When ThRhGe (I4_1md, tetragonal) is calculated with linear response in PBEsol, the electron-phonon coupling λ is 1.49.
When CoCu2Be2 (I4/mmm, tetragonal) is calculated with linear response in PBEsol, the electron-phonon coupling λ is 0.17.
When Ca2PaSi6 (P-3m1) is calculated with linear response in PBEsol, the electron-phonon coupling λ is 0.33.
We ran linear response in PBEsol on YThFe4Ge4 (P4/mmm, tetragonal) and found that its electron-phonon coupling λ is 0.26.